Calculated properties

Calculations on AlB2-type ZrB2 (P6/mmm) with LDA (remark: without LO-TO splitting) yield a highest zone-center phonon frequency of 795 cm⁻¹.

Calculations on BaMgYWO6 (Cm) with r²SCAN yield a volume of 13.3 Å³ per atom.

Calculations on tetragonal W2NbSb (P42/mmc) (keeping the Ta2NbSb lattice) with SCAN yield a density of states within about 0.2 eV of the Fermi level of 0.582 states/eV per atom.

Calculations on rhombohedral CaCuF6 (R-3) (biaxial ε∥ = -1.6%, (0001) plane) with PBEsol+SOC (remark: doubtful: the average over energy may be far from the value at the Fermi level itself, and can even change the other way) yield a density of states within about 0.2 eV of the Fermi level of 0.636 states/eV per atom.

Calculations on cubic TaAlAg4 (F-43m) with HISS yield a lowest optical phonon at the zone centre (negative if imaginary) of -67.18 cm⁻¹.

Calculations on hexagonal Hf4AgN2S (P-6m2) with HSE06 yield a density of states within about 0.2 eV of the Fermi level of 0.338 states/eV per atom.

With r²SCAN+rVV10, we obtain for Y2Zn2NiPtGe4 (C222) a calculated band gap of 0.00 eV.

Calculations on rhombohedral In7P2As2Sb3 (R3m) (uniaxial [0001] strain of -2.4%) with PET-OMat-S (machine-learned potential) (remark: without LO-TO splitting) yield a highest zone-center phonon frequency of 294 cm⁻¹.

Calculations on tetragonal HfAg2 (P4/nmm) (at 5 GPa) with PBEsol yield a calculated band gap of 0.00 eV.

With HSE06, we obtain for cubic SrAl2Y (Fm-3m) a volume of 26.5 Å³ per atom.

With GFN1-xTB (tight binding), we obtain for rhombohedral ordered Ge0.5Si3.5C (R3m) a volume of 17.9 Å³ per atom.

Calculations on orthorhombic WGa3 (Pmm2) with HSE06 (remark: doubtful: it includes the strain energy of another functional's geometry) yield a formation energy of 0.12 eV per atom.

With r²SCAN, we obtain for tetragonal Ti2W (I4/mmm) a volume of 16.6 Å³ per atom.

Calculations on NaSr2InI5Br (P1) with MACE-MPA-0 (machine-learned potential) yield a bulk modulus of 15 GPa.

Calculations on PdCuIn2 (P4/mmm) with PET-OMat-S (machine-learned potential) yield a bulk modulus of 91 GPa.

With MACE-MPA-0 (machine-learned potential), we obtain for orthorhombic BaMgZn2 (Amm2) (remark: without LO-TO splitting) a highest zone-center phonon frequency of 176 cm⁻¹.